Relaxed structures from a DFT study of an ordered monolayer of the amine C18H39N (R-NH2 → RNH2*, R = octadecyl) on bare Ir(111)

They can include metastable forms, forms that only their symmetry keeps from distorting, and reference structures, such as a clean host or a free molecule. Many lattices were held, and may come from another functional. Learned potentials proposed many of the starting structures, and made any amorphous part.

A slab (18 C, 39 H, 12 Ir and 1 N atoms), relaxed in rev-vdW-DF2 with the first 6 atoms held:
70
Lattice="-4.0664 -2.3477 0 0 -4.6954 0 0 0 48" pbc="T T F"
Ir -2.711 -3.13 1
Ir 0 -3.13 1
Ir -1.355 -0.783 1
Ir -1.355 -3.913 3.213
Ir -2.711 -1.565 3.213
Ir 0 -1.565 3.213
Ir -2.719 -4.702 5.441
Ir -0.006 -4.696 5.427
Ir -1.354 -2.355 5.428
Ir -2.711 -3.131 7.616
Ir -1.355 -0.79 7.617
Ir -4.048 -5.471 7.681
N -0.224 -3.264 9.851
H -1.171 -2.862 9.934
H -0.313 -4.287 9.951
H -3.244 -3.969 10.599
H -2.38 -5.511 10.688
C -3.37 -5.041 10.845
C -3.893 -5.246 12.264
H -0.835 -2.443 12.339
H -4.039 -6.33 12.443
H -2.847 -3.587 13.188
H -2 -5.134 13.319
C -3.004 -4.669 13.365
C -3.608 -4.881 14.753
H -0.548 -2.072 14.782
H -3.774 -5.965 14.912
H -2.61 -3.244 15.766
H -1.768 -4.794 15.896
C -2.775 -4.33 15.909
C -3.434 -4.576 17.265
H -0.375 -1.766 17.267
H -3.607 -5.664 17.39
H -2.478 -2.965 18.356
H -1.631 -4.513 18.464
C -2.641 -4.056 18.462
C -3.333 -4.344 19.794
H -0.277 -1.539 19.787
H -3.5 -5.436 19.887
H -2.409 -2.753 20.942
H -1.551 -4.297 21.026
C -2.565 -3.848 21.019
C -3.272 -4.172 22.335
H -0.22 -1.377 22.327
H -3.429 -5.268 22.403
H -2.369 -2.598 23.523
H -1.504 -4.138 23.585
C -2.52 -3.696 23.579
H -3.387 -5.144 24.933
C -3.235 -4.047 24.884
H -0.185 -1.257 24.876
H -1.475 -4.023 26.148
C -2.493 -3.584 26.139
H -2.346 -2.486 26.096
C -3.217 -3.952 27.435
H -0.167 -1.161 27.426
H -3.369 -5.049 27.468
H -1.463 -3.949 28.705
C -2.479 -3.506 28.698
H -2.327 -2.408 28.67
H -3.36 -4.981 30.017
C -3.203 -3.884 29.992
H -0.151 -1.089 29.99
H -2.308 -2.352 31.227
H -1.445 -3.89 31.251
C -2.46 -3.448 31.256
C -3.187 -3.833 32.544
H -3.329 -4.925 32.611
H -0.121 -1.02 32.589
H -2.631 -3.512 33.439

A slab (18 C, 39 H, 12 Ir and 1 N atoms), relaxed in rev-vdW-DF2 with the first 6 atoms held:
70
Lattice="-4.0664 -2.3477 0 0 -4.6954 0 0 0 48" pbc="T T F"
Ir -2.711 -3.13 1
Ir 0 -3.13 1
Ir -1.355 -0.783 1
Ir -1.355 -3.913 3.213
Ir -2.711 -1.565 3.213
Ir 0 -1.565 3.213
Ir -4.065 -7.034 5.44
Ir -2.714 -4.692 5.427
Ir -1.348 -2.345 5.429
Ir -2.705 -3.129 7.617
Ir -1.356 -0.784 7.616
Ir -4.063 -5.497 7.682
N 0 -2.883 9.851
H -3.256 -4.601 9.957
H -0.851 -2.308 9.952
H -0.825 -4.64 10.62
H -3.122 -2.222 10.639
C -4.034 -6.322 10.837
C -0.002 -3.423 12.26
H -3.216 -5.075 12.392
H -0.915 -2.804 12.378
H -0.825 -5.159 13.277
H -3.123 -2.746 13.275
C -4.032 -6.815 13.375
C -4.052 -6.153 14.753
H -3.185 -5.467 14.833
H -0.883 -3.159 14.826
H -3.133 -3.062 15.888
C -4.035 -2.42 15.939
H -0.834 -0.761 15.875
C -4.065 -6.377 17.278
H -3.21 -5.672 17.321
H -0.907 -3.396 17.32
H -3.12 -3.224 18.473
C -4.029 -2.59 18.506
H -0.821 -0.943 18.477
C -4.054 -6.5 19.818
H -3.197 -5.797 19.837
H -0.896 -3.517 19.844
H -3.109 -3.317 21.05
C -4.016 -2.679 21.072
H -0.81 -1.031 21.063
C -4.033 -6.56 22.366
H -3.169 -5.864 22.37
H -0.869 -3.569 22.38
H -3.102 -3.365 23.623
C -4.002 -2.717 23.635
H -0.803 -1.06 23.638
C -4.011 -6.581 24.919
H -3.146 -5.887 24.913
H -0.846 -3.588 24.93
H -3.072 -3.368 26.187
C -3.976 -2.726 26.196
H -0.772 -1.075 26.203
C -3.989 -6.583 27.475
H -3.127 -5.885 27.464
H -0.827 -3.594 27.484
H -3.041 -3.362 28.746
C -3.947 -2.723 28.755
H -0.741 -1.074 28.769
C -3.957 -6.576 30.032
H -3.099 -5.874 30.016
H -0.798 -3.591 30.045
H -3 -3.35 31.296
C -3.905 -2.713 31.314
H -0.696 -1.064 31.329
C -3.909 -6.556 32.583
H -3.04 -5.878 32.608
H -0.75 -3.582 32.638
H -3.877 -2.48 33.492

A slab (18 C, 39 H, 12 Ir and 1 N atoms), relaxed in rev-vdW-DF2 with the first 6 atoms held:
70
Lattice="-4.0664 -2.3477 0 0 -4.6954 0 0 0 48" pbc="T T F"
Ir -2.711 -3.13 1
Ir 0 -3.13 1
Ir -1.355 -0.783 1
Ir -1.355 -3.913 3.213
Ir -2.711 -1.565 3.213
Ir 0 -1.565 3.213
Ir -2.716 -4.694 5.428
Ir -4.064 -2.353 5.429
Ir -1.363 -2.351 5.439
Ir -4.063 -5.482 7.616
Ir -1.355 -5.475 7.615
Ir -2.695 -3.127 7.683
N -2.911 -3.201 9.861
H -3.857 -2.794 9.937
H -2.989 -4.213 10.037
H -1.795 -1.524 10.371
H -1.002 -3.069 10.7
C -1.97 -2.54 10.779
H -3.484 -6.681 12.203
C -2.492 -2.481 12.212
H -2.666 -3.506 12.595
H -1.351 -5.42 12.74
H -0.595 -2.243 13.233
C -1.57 -1.723 13.165
H -3.151 -5.753 14.477
C -2.166 -1.558 14.562
H -2.373 -2.554 14.998
H -1.072 -4.462 15.077
C -1.284 -0.76 15.518
H -0.301 -1.26 15.618
H -2.894 -4.781 16.792
C -1.909 -5.275 16.899
H -2.121 -1.573 17.34
H -0.837 -3.473 17.43
C -1.049 -4.468 17.867
H -0.064 -0.265 17.982
H -2.677 -3.804 19.126
C -1.69 -4.294 19.241
H -1.901 -5.289 19.677
H -0.627 -2.49 19.78
C -0.838 -3.487 20.215
H -3.918 -6.326 20.329
H -2.464 -2.824 21.477
C -1.48 -3.319 21.589
H -1.693 -4.316 22.019
H -0.42 -1.517 22.145
C -0.623 -2.52 22.568
H -3.701 -5.357 22.668
H -2.238 -1.872 23.856
C -1.255 -2.375 23.95
H -1.473 -3.38 24.359
H -0.183 -0.592 24.551
C -0.388 -1.606 24.945
H -3.467 -4.451 25.027
H -2.005 -5.699 26.246
C -1.02 -1.503 26.332
H -1.236 -2.522 26.707
H -4.027 -6.779 27.004
H -3.247 -3.605 27.445
C -0.168 -0.763 27.36
H -1.811 -4.908 28.656
C -0.821 -0.703 28.74
H -1.029 -1.733 29.088
H -3.85 -5.987 29.444
C -4.05 -7.019 29.79
H -3.06 -2.811 29.863
H -1.632 -4.152 31.121
C -0.643 -4.638 31.167
H -0.794 -0.962 31.559
H -0.033 -4.085 31.897

A slab (36 C, 78 H, 28 Ir and 2 N atoms), relaxed in rev-vdW-DF2 with the first 14 atoms held:
144
Lattice="-9.4882 -2.3477 0 0 -4.6954 0 0 0 48" pbc="T T F"
Ir -6.777 -5.478 1
Ir -4.066 -5.478 1
Ir -8.133 -3.13 1
Ir -5.422 -3.13 1
Ir -2.711 -3.13 1
Ir 0 -3.13 1
Ir -1.355 -0.783 1
Ir -8.133 -6.261 3.213
Ir -6.777 -3.913 3.213
Ir -4.066 -3.913 3.213
Ir -1.355 -3.913 3.213
Ir -5.422 -1.565 3.213
Ir -2.711 -1.565 3.213
Ir 0 -1.565 3.213
Ir -8.136 -4.696 5.436
Ir -5.422 -4.693 5.407
Ir -2.707 -4.691 5.444
Ir -6.786 -2.352 5.421
Ir -4.058 -2.351 5.424
Ir -9.481 -2.35 5.438
Ir -1.361 -2.347 5.432
Ir -6.755 -5.479 7.611
Ir -4.085 -5.48 7.612
Ir -5.43 -3.133 7.595
Ir -0.01 -3.131 7.616
Ir -1.355 -0.782 7.628
Ir -8.129 -3.124 7.691
Ir -2.726 -3.132 7.697
N -8.044 -3.308 9.881
N -2.7 -3.109 9.895
H -8.723 -4.071 9.997
H -7.106 -3.697 10.034
H -8.759 -6.063 10.122
H -4.097 -4.631 10.129
H -1.844 -3.643 10.094
H -2.528 -2.119 10.114
H -4.726 -3.003 10.371
C -3.868 -3.659 10.611
C -8.366 -2.17 10.776
H -7.432 -6.493 11.237
H -0.78 -0.655 11.266
C -9.417 -2.543 11.814
H -5.005 -5.565 12.082
C -3.696 -3.851 12.114
H -2.761 -4.408 12.313
H -0.326 -3.962 12.267
H -8.489 -4.388 12.505
H -5.812 -4.067 12.56
H -3.6 -2.877 12.635
C -4.874 -4.645 12.687
C -8.971 -3.487 12.932
H -1.421 -2.055 13.169
H -8.198 -2.989 13.55
C -0.666 -1.553 13.807
H -5.905 -2.128 14.036
C -4.702 -5.033 14.155
H -1.165 -0.642 14.194
H -3.738 -5.564 14.279
H -9.29 -5.718 14.614
H -6.799 -5.392 14.565
C -5.832 -5.921 14.676
H -4.63 -4.121 14.779
C -0.321 -2.464 14.983
H -2.274 -3.384 15.102
H -9.089 -4.301 15.652
C -1.56 -2.875 15.78
H -6.817 -3.467 15.995
H -2.082 -1.964 16.136
C -5.648 -1.652 16.131
H -4.673 -2.167 16.242
H -7.738 -2.053 16.524
H -0.73 -4.688 16.623
C -6.762 -2.566 16.639
H -5.589 -5.448 16.775
H -3.216 -4.709 17.046
C -1.262 -3.782 16.973
C -2.519 -4.195 17.738
H -0.564 -3.268 17.662
H -7.75 -4.811 17.956
H -3.052 -3.287 18.084
C -6.585 -2.994 18.095
H -5.609 -3.507 18.212
H -8.676 -3.396 18.473
C -7.701 -3.909 18.597
H -1.7 -1.312 18.592
H -6.532 -2.094 18.738
C -2.236 -5.101 18.936
H -4.19 -1.334 18.999
H -1.543 -4.586 19.63
C -3.497 -5.515 19.693
H -8.701 -6.148 19.915
H -4.031 -4.608 20.038
C -7.534 -4.332 20.056
H -6.56 -4.844 20.181
H -0.14 -2.383 20.422
H -2.682 -2.634 20.549
C -8.655 -5.243 20.553
H -7.485 -3.43 20.696
C -3.216 -1.726 20.892
H -5.172 -2.65 20.957
H -2.523 -1.212 21.586
C -4.477 -2.137 21.651
H -0.182 -0.43 21.872
H -5.009 -5.924 21.996
C -8.497 -5.661 22.015
H -7.525 -6.176 22.148
H -1.107 -3.704 22.37
C -0.136 -4.22 22.508
H -3.67 -3.955 22.505
H -8.45 -4.757 22.652
C -4.195 -3.042 22.85
H -6.155 -3.957 22.94
H -3.492 -2.53 23.535
C -5.452 -3.442 23.623
H -1.163 -1.751 23.823
C -9.479 -6.983 23.972
H -5.977 -2.528 23.965
H -8.511 -2.807 24.114
H -2.094 -5.018 24.289
H -4.645 -5.256 24.483
C -1.128 -0.84 24.453
H -9.434 -6.077 24.607
C -5.162 -4.338 24.827
H -7.116 -5.263 24.954
H -4.45 -3.824 25.501
C -6.411 -4.725 25.618
H -2.186 -3.052 25.766
H -6.94 -3.807 25.94
C -1.018 -1.244 25.923
H -0.057 -1.768 26.093
H -3.128 -1.615 26.177
C -2.173 -2.134 26.383
H -5.594 -1.816 26.522
H -0.984 -0.335 26.553
C -6.111 -5.589 26.844
H -8.087 -6.502 27.009
H -5.397 -5.053 27.499
C -7.366 -5.952 27.638
C -2.103 -2.505 27.863
H -7.873 -5.046 28.011
H -1.166 -3.037 28.097
H -2.942 -3.157 28.158
H -7.129 -1.89 28.508
H -2.14 -1.604 28.498

A slab (36 C, 78 H, 28 Ir and 2 N atoms), relaxed in rev-vdW-DF2 with the first 14 atoms held:
144
Lattice="-9.4882 -2.3477 0 0 -4.6954 0 0 0 48" pbc="T T F"
Ir -6.777 -5.478 1
Ir -4.066 -5.478 1
Ir -8.133 -3.13 1
Ir -5.422 -3.13 1
Ir -2.711 -3.13 1
Ir 0 -3.13 1
Ir -1.355 -0.783 1
Ir -8.133 -6.261 3.213
Ir -6.777 -3.913 3.213
Ir -4.066 -3.913 3.213
Ir -1.355 -3.913 3.213
Ir -5.422 -1.565 3.213
Ir -2.711 -1.565 3.213
Ir 0 -1.565 3.213
Ir -8.141 -4.698 5.421
Ir -5.417 -4.697 5.427
Ir -2.721 -4.699 5.437
Ir -0.004 -4.691 5.445
Ir -6.776 -2.342 5.405
Ir -4.067 -2.346 5.438
Ir -1.353 -2.345 5.434
Ir -6.779 -5.483 7.603
Ir -8.114 -3.129 7.608
Ir -5.445 -3.13 7.616
Ir -2.706 -3.131 7.617
Ir -1.359 -0.782 7.622
Ir -9.482 -5.491 7.693
Ir -4.07 -5.47 7.69
N -4.225 -5.632 9.877
N -9.441 -5.324 9.88
H -5.244 -5.716 9.994
H -9.09 -4.359 9.95
H -3.823 -1.874 10.005
H -0.946 -2.964 10.137
H -7.942 -2.093 10.08
H -2.965 -3.989 10.223
C -8.645 -6.24 10.737
C -3.624 -4.654 10.818
H -9.332 -6.982 11.182
H -4.433 -4.029 11.239
H -7.232 -4.729 11.298
H -2.036 -1.261 11.409
C -7.873 -5.479 11.808
C -2.829 -5.362 11.908
H -6.292 -2.245 12.043
H -8.574 -4.905 12.448
H -1.567 -3.668 12.419
H -3.479 -1.393 12.433
C -7.011 -6.388 12.683
C -2.18 -4.433 12.935
H -7.649 -2.464 13.157
H -5.599 -4.863 13.294
H -0.548 -1.086 13.347
H -2.963 -3.874 13.484
C -6.257 -5.619 13.768
C -1.309 -0.518 13.92
H -4.691 -2.385 14.099
H -6.984 -5.043 14.374
H -1.93 -1.282 14.427
H -9.463 -5.943 14.477
C -5.428 -1.811 14.696
C -0.6 -4.363 14.974
H -6.086 -2.568 15.166
H -4.056 -4.949 15.312
H -8.476 -3.417 15.306
H -1.35 -3.805 15.569
C -4.699 -5.717 15.784
C -9.221 -2.859 15.909
H -3.109 -2.452 16.11
H -5.442 -5.157 16.386
H -0.362 -1.282 16.395
H -7.857 -5.978 16.505
C -3.852 -1.891 16.712
C -8.491 -6.749 16.984
H -4.493 -2.66 17.187
H -2.495 -5.011 17.318
H -6.889 -3.477 17.288
H -9.231 -6.195 17.595
C -3.126 -1.092 17.794
C -7.632 -2.927 17.9
H -1.52 -2.508 18.101
H -3.87 -5.237 18.403
H -8.268 -3.703 18.368
H -6.269 -6.059 18.528
C -2.263 -1.957 18.712
C -6.903 -2.144 18.992
H -2.894 -2.733 19.186
H -5.302 -3.571 19.282
H -0.905 -0.383 19.324
H -7.645 -6.295 19.61
C -1.536 -1.162 19.796
C -6.045 -3.027 19.899
H -9.416 -4.927 20.096
H -6.68 -3.807 20.361
H -2.28 -0.616 20.41
H -4.686 -1.464 20.533
C -0.673 -2.034 20.709
C -5.318 -2.247 20.995
H -1.305 -2.813 21.176
H -3.709 -3.666 21.287
H -8.806 -2.811 21.337
H -6.063 -1.706 21.612
C -9.438 -3.594 21.801
C -4.458 -3.127 21.902
H -7.828 -5.009 22.101
H -5.09 -3.911 22.362
H -0.697 -0.704 22.415
H -3.115 -1.553 22.54
C -8.578 -4.469 22.713
C -3.741 -2.342 23
H -9.211 -5.254 23.171
H -2.121 -3.748 23.299
H -7.234 -2.898 23.358
H -4.492 -1.809 23.615
C -7.864 -3.686 23.815
C -2.875 -3.212 23.911
H -6.242 -5.088 24.108
H -3.502 -4 24.372
H -8.616 -3.152 24.428
H -1.544 -1.627 24.544
C -7.002 -4.564 24.723
C -2.168 -2.416 25.007
H -7.628 -5.36 25.169
H -0.531 -3.795 25.331
H -5.695 -2.971 25.39
H -2.926 -1.881 25.612
C -6.299 -3.785 25.836
C -1.302 -3.27 25.932
H -4.651 -5.158 26.083
H -1.921 -4.066 26.389
H -7.059 -3.286 26.469
H -0.007 -1.662 26.572
C -5.405 -4.656 26.719
C -0.617 -2.461 27.034
H -6.01 -5.465 27.167
H -8.444 -6.18 27.379
H -4.074 -3.064 27.4
H -1.39 -1.942 27.633
C -4.701 -3.867 27.823
C -9.231 -5.662 27.953
H -4.053 -4.514 28.435
H -0.341 -4.085 28.466
H -5.433 -3.393 28.499
H -8.736 -5.052 28.725

A slab (36 C, 78 H, 28 Ir and 2 N atoms), relaxed in rev-vdW-DF2 with the first 14 atoms held:
144
Lattice="-9.4882 -2.3477 0 0 -4.6954 0 0 0 48" pbc="T T F"
Ir -6.777 -5.478 1
Ir -4.066 -5.478 1
Ir -8.133 -3.13 1
Ir -5.422 -3.13 1
Ir -2.711 -3.13 1
Ir 0 -3.13 1
Ir -1.355 -0.783 1
Ir -8.133 -6.261 3.213
Ir -6.777 -3.913 3.213
Ir -4.066 -3.913 3.213
Ir -1.355 -3.913 3.213
Ir -5.422 -1.565 3.213
Ir -2.711 -1.565 3.213
Ir 0 -1.565 3.213
Ir -9.483 -7.041 5.445
Ir -8.14 -4.697 5.428
Ir -5.424 -4.684 5.443
Ir -2.705 -4.69 5.4
Ir -1.343 -2.351 5.428
Ir -6.774 -2.344 5.441
Ir -4.071 -2.345 5.419
Ir -6.785 -5.475 7.617
Ir -4.046 -5.462 7.601
Ir -8.131 -3.138 7.627
Ir -2.71 -3.137 7.591
Ir -1.377 -0.79 7.615
Ir -5.422 -3.143 7.692
Ir -0.021 -3.139 7.708
H -4.458 -2.028 9.736
N -5.204 -2.738 9.839
N -9.421 -5.662 9.911
H -8.649 -6.345 9.951
H -1.723 -4.396 10.035
H -6.07 -2.232 10.068
H -9.061 -4.756 10.232
H -4.212 -4.489 10.412
C -1.093 -3.786 10.71
H -6.575 -5.021 10.789
C -4.857 -3.722 10.88
H -1.693 -2.902 10.988
C -6.094 -4.334 11.513
H -0.055 -0.765 11.58
H -6.837 -3.534 11.708
H -4.26 -3.214 11.666
C -0.694 -4.62 11.927
H -2.548 -1.039 11.954
H -0.072 -4.031 12.623
H -4.993 -5.807 12.661
C -1.906 -0.491 12.673
C -5.758 -5.026 12.83
H -7.331 -6.503 12.934
H -2.524 -4.351 13.053
C -6.967 -5.64 13.524
H -7.799 -4.908 13.536
H -5.287 -4.287 13.509
H -0.947 -2.269 13.457
C -1.534 -1.412 13.839
H -3.427 -2.465 13.931
H -0.861 -0.872 14.531
C -2.743 -1.93 14.621
C -6.672 -6.088 14.952
H -8.028 -3.067 15.009
H -5.772 -2.037 14.96
H -3.323 -1.07 15.006
H -1.825 -3.732 15.4
H -8.756 -6.23 15.515
H -6.417 -5.201 15.566
C -7.833 -2.144 15.592
C -2.378 -2.854 15.786
H -4.298 -3.854 15.907
H -1.678 -2.33 16.465
C -3.594 -3.329 16.586
H -8.831 -4.286 17.026
H -4.145 -2.447 16.965
H -6.642 -3.071 17.142
C -7.597 -2.518 17.052
H -2.711 -5.141 17.383
H -0.198 -0.471 17.519
C -8.727 -3.363 17.63
H -7.474 -6.292 17.655
C -3.249 -4.249 17.76
H -5.187 -5.211 17.881
H -2.541 -3.732 18.436
C -4.476 -4.696 18.559
H -5.012 -3.802 18.933
H -0.233 -3.195 19.011
C -8.529 -3.744 19.094
H -7.56 -4.268 19.211
H -3.619 -1.82 19.367
H -1.132 -1.755 19.509
C -0.163 -2.279 19.632
C -4.147 -5.615 19.738
H -8.454 -2.825 19.709
H -6.096 -1.859 19.858
H -3.435 -5.103 20.414
C -5.382 -1.347 20.534
H -5.909 -5.14 20.901
H -1.168 -4.478 20.997
C -9.469 -5.021 21.094
H -8.499 -5.542 21.218
H -4.543 -3.167 21.359
H -2.075 -3.043 21.495
C -1.104 -3.564 21.62
H -9.404 -4.107 21.716
C -5.065 -2.259 21.721
H -7.021 -3.182 21.839
H -4.351 -1.749 22.397
C -6.306 -2.672 22.515
H -6.828 -1.763 22.874
H -2.115 -1.066 22.995
C -0.922 -3.959 23.083
H -9.44 -6.826 23.204
H -5.48 -4.491 23.353
H -3.013 -4.326 23.507
C -2.042 -4.848 23.619
C -6.002 -3.58 23.707
H -0.854 -3.044 23.703
H -7.959 -4.5 23.811
H -5.293 -3.069 24.387
C -7.252 -3.985 24.491
H -7.776 -3.072 24.835
H -3.051 -2.348 25.006
C -1.843 -0.553 25.081
H -0.874 -1.077 25.185
H -6.435 -5.794 25.359
H -3.929 -5.602 25.533
C -2.961 -1.437 25.631
C -6.964 -4.881 25.696
H -1.762 -4.336 25.703
H -8.91 -5.817 25.783
H -6.266 -4.363 26.381
C -8.225 -5.279 26.465
H -8.762 -4.364 26.776
H -4.036 -3.608 27.038
C -2.752 -1.845 27.09
H -1.801 -2.402 27.179
H -7.415 -2.376 27.413
C -3.902 -2.691 27.637
H -4.852 -2.133 27.605
C -7.938 -6.142 27.693
H -2.631 -0.937 27.708
H -8.866 -6.425 28.216
H -7.299 -5.605 28.413
H -3.727 -2.995 28.68

A slab (18 C, 39 H, 16 Ir and 1 N atoms), relaxed in rev-vdW-DF2 with the first 8 atoms held:
74
Lattice="2.7109 4.6954 0 -2.7109 4.6954 0 0 0 48" pbc="T T F"
Ir 0 1.565 1
Ir -1.355 3.913 1
Ir 1.355 3.913 1
Ir 0 6.261 1
Ir 0 3.13 3.213
Ir -1.355 5.478 3.213
Ir 1.356 5.478 3.213
Ir 0 7.826 3.213
Ir -0.002 0.005 5.433
Ir -1.355 2.347 5.436
Ir 1.345 2.343 5.432
Ir -0.001 4.695 5.423
Ir -1.353 3.92 7.62
Ir 1.353 3.914 7.616
Ir -0.004 6.255 7.613
Ir 0.008 1.568 7.7
N -0.246 1.581 9.867
H -1.116 2.133 9.905
H 2.216 5.302 10.084
H 1.298 2.927 10.31
H -0.408 5.356 10.446
C 0.754 2.112 10.825
C -0.987 5.739 11.31
H 0.218 2.548 11.69
H -1.562 4.876 11.708
H 0.527 7.127 12.005
H 1.525 4.822 12.252
C -0.074 6.286 12.409
C 0.86 5.245 13.03
H -0.697 6.727 13.212
H 0.256 4.394 13.403
H -0.422 1.976 13.817
H -2.095 4.379 14.024
C 1.701 5.804 14.18
C 2.652 4.782 14.805
H 1.027 6.205 14.961
H 2.067 3.917 15.175
H -1.355 6.226 15.583
H -0.296 3.946 15.793
C -1.934 5.355 15.952
C -0.972 4.342 16.576
H 0.103 1.057 16.735
H -1.549 3.47 16.945
H 0.434 5.793 17.357
H 1.504 3.517 17.555
C -0.14 4.917 17.723
C 0.827 3.907 18.341
H -0.816 5.308 18.508
H 0.255 3.031 18.708
H 2.228 5.36 19.127
H 0.601 7.786 19.31
C 1.66 4.48 19.489
C -0.078 8.165 20.099
H 0.984 4.862 20.279
H -0.645 7.283 20.457
H -1.395 4.923 20.899
H -0.298 2.661 21.079
C -1.962 4.038 21.253
C -0.989 3.028 21.863
H 0.069 9.11 22.042
H 1.157 6.834 22.207
H 0.386 4.484 22.687
H -1.215 6.924 22.869
C -0.179 3.594 23.03
C 0.792 2.586 23.646
H -0.87 3.961 23.813
H 0.23 1.692 23.979
H 2.143 4.045 24.496
H 0.562 6.469 24.684
C 1.584 3.149 24.828
C -0.16 6.829 25.436
H 0.878 3.502 25.602
H -0.701 5.948 25.821
H 0.413 7.261 26.272

A slab (18 C, 39 H, 16 Ir and 1 N atoms), relaxed in rev-vdW-DF2 with the first 8 atoms held:
74
Lattice="-5.4218 0 0 0 -4.6954 0 0 0 48" pbc="T T F"
Ir -2.711 -3.13 1
Ir 0 -3.13 1
Ir -4.066 -0.783 1
Ir -1.355 -0.783 1
Ir -4.066 -3.913 3.213
Ir -1.355 -3.913 3.213
Ir -2.711 -1.565 3.213
Ir 0 -1.565 3.213
Ir -4.065 -2.345 5.413
Ir -1.354 -2.345 5.436
Ir -2.7 -0.004 5.43
Ir -0.005 -0.005 5.429
Ir -5.401 -3.131 7.61
Ir -2.728 -3.129 7.609
Ir -4.062 -0.79 7.611
Ir -1.357 -0.774 7.689
H -0.337 -1.528 9.89
N -1.225 -1.005 9.862
H -1.982 -1.668 10.072
H -3.067 -3.608 10.33
H -0.592 -3.783 10.403
C -1.206 -4.592 10.843
C -2.603 -4.108 11.207
H -3.247 -0.29 11.418
H -0.69 -0.247 11.759
H -4.467 -2.194 12.06
H -1.944 -2.31 12.241
C -2.581 -3.195 12.435
C -3.966 -2.736 12.888
H -4.597 -3.624 13.09
H -2.088 -3.726 13.275
H -3.315 -0.948 13.924
H -0.424 -0.903 13.855
C -3.919 -1.853 14.136
C -5.295 -1.438 14.655
H -3.375 -2.391 14.938
H -0.473 -2.343 14.875
H -1.725 -4.279 15.602
H -4.624 -4.348 15.681
C -5.233 -0.552 15.899
C -1.187 -0.122 16.409
H -1.798 -1.021 16.626
H -4.694 -1.089 16.705
H -3.034 -2.953 17.349
H -0.511 -3.036 17.438
C -1.126 -3.932 17.653
C -2.502 -3.496 18.157
H -3.118 -4.391 18.371
H -0.594 -4.472 18.461
H -4.346 -1.629 19.101
H -1.821 -1.718 19.19
C -2.439 -2.612 19.403
C -3.814 -2.172 19.909
H -4.431 -3.066 20.124
H -1.909 -3.156 20.21
H -3.127 -0.396 20.941
H -0.227 -0.297 20.862
C -3.746 -1.289 21.154
C -5.118 -0.848 21.664
H -0.316 -1.741 21.873
H -3.215 -1.835 21.959
H -1.515 -3.649 22.635
H -4.422 -3.78 22.711
C -5.048 -4.67 22.917
C -0.996 -4.225 23.428
H -1.627 -0.421 23.612
H -4.522 -0.53 23.718
H -2.845 -2.37 24.437
H -0.301 -2.491 24.518
C -0.929 -3.383 24.703
C -2.307 -2.952 25.205
H -2.931 -3.827 25.449
H -0.411 -3.96 25.491
H -2.235 -2.327 26.109

A slab (18 C, 39 H, 16 Ir and 1 N atoms), relaxed in rev-vdW-DF2 with the first 8 atoms held:
74
Lattice="2.7109 4.6954 0 -2.7109 4.6954 0 0 0 48" pbc="T T F"
Ir 0 1.565 1
Ir -1.355 3.913 1
Ir 1.355 3.913 1
Ir 0 6.261 1
Ir 0 3.13 3.213
Ir -1.355 5.478 3.213
Ir 1.356 5.478 3.213
Ir 0 7.826 3.213
Ir 0 0.001 5.43
Ir -1.352 2.343 5.435
Ir 1.346 2.343 5.43
Ir -0.001 4.696 5.423
Ir -1.352 3.914 7.619
Ir 1.354 3.914 7.61
Ir -0.002 6.253 7.617
Ir 0.006 1.57 7.7
N -0.126 1.453 9.875
H 1.565 6.095 9.985
H 0.253 0.519 10.08
H 0.535 3.422 10.149
H -0.305 6.409 10.401
C 0.461 2.499 10.755
C -0.884 6.774 11.277
H -0.23 2.692 11.598
H -0.353 7.672 11.649
H -1.414 4.793 12.004
H 1.082 4.962 12.152
C -0.936 5.72 12.383
C 0.438 5.374 12.955
H -1.588 6.082 13.202
H 0.934 6.306 13.293
H -0.121 3.456 13.794
H -0.313 8.326 13.899
C 0.382 4.388 14.122
C 1.755 4.046 14.699
H -0.259 4.807 14.921
H 2.254 4.979 15.029
H 1.192 2.133 15.54
H 0.998 6.991 15.635
C 1.698 3.064 15.867
C 0.362 7.413 16.438
H 1.061 3.482 16.67
H -1.842 3.649 16.762
H -0.205 5.505 17.288
H -0.398 0.959 17.37
C 0.308 6.435 17.61
C 1.683 6.082 18.175
H -0.323 6.859 18.415
H -0.514 2.316 18.495
H 1.108 4.18 19.029
H -1.793 4.316 19.111
C 1.626 5.106 19.349
C -2.422 4.748 19.914
H 0.998 5.535 20.154
H -1.905 5.674 20.235
H -0.294 7.543 20.771
H -0.485 2.978 20.875
C 0.223 8.47 21.091
C -1.119 3.417 21.669
H 2.301 4.208 21.889
H -0.603 4.345 21.987
H 1 6.219 22.535
H 0.806 1.649 22.658
C -1.197 2.453 22.853
C 0.167 2.099 23.444
H 0.876 7.589 23.642
H 0.684 3.029 23.755
H 2.282 4.914 24.327
H -0.603 5.037 24.463
C 0.087 1.147 24.638
C -1.254 5.501 25.223
H -0.551 1.599 25.42
H -0.742 6.408 25.585
H -1.334 4.802 26.07
